Crystal  Case  Theory  Remark  Result
adlayer of acac on Ru(101̄5)  1.69 nm² cell, acac: acetylacetonate  r2SCAN+rVV10//rev-vdW-DF2  not checked against measurements  mean formation energy per adsorbate (0.6 per nm², against CH4(g), H2O(g) and H2(g)) 3.22 eV; mean formation energy per adsorbate (1.2 per nm², against CH4(g), H2O(g) and H2(g)) 3.55 eV; mean formation energy per adsorbate (1.8 per nm², against CH4(g), H2O(g) and H2(g)) 3.61 eV; mean formation energy per adsorbate (2.4 per nm², against CH4(g), H2O(g) and H2(g)) 3.66 eV; mean formation energy per adsorbate (3.0 per nm², against CH4(g), H2O(g) and H2(g)) 4.09 eV; mean formation energy per adsorbate (4.1 per nm², against CH4(g), H2O(g) and H2(g)) 4.57 eV
layer of atomically adsorbed oxygen on the (131) face of C54 TiSi₂ terminated by Si and Ti (indexed with a < b < c)  simulation cell of 1.11 nm² in the surface plane  rev-vdW-DF2  not checked against measurements; the surface itself rearranges; at best metastable in rev-vdW-DF2; may be far too high, as forms that rebuild the surface were set aside  mean formation energy per adsorbate (16.3 per nm², against O2(g)) -3.86 eV